Calculated properties

According to r2SCAN meta-GGA, Si (111) covered by AuIn$_2$ has an interfacial energy of 0.70 J m⁻².